{"compound": "calcium iridium silicide Ca2IrSi", "space_group": "Amm2", "method": "GGA-PBEsol", "E_f [eV atom⁻¹]": -0.55}
{"compound": "AcAgOTe", "space_group": "P4/nmm", "method": "MS2", "E_f [eV atom⁻¹]": -2.00}
{"compound": "intermetallic Zr2RuZn2", "space_group": "I4/mmm", "method": "HSE", "density of states within about 0.2 eV of the Fermi energy [states/eV per atom]": 0.579}
{"compound": "CuSiO3", "space_group": "Pmma", "method": "r2SCAN+rVV10", "remark": "not the ground state", "maximum local spin moment [μB]": 0.695}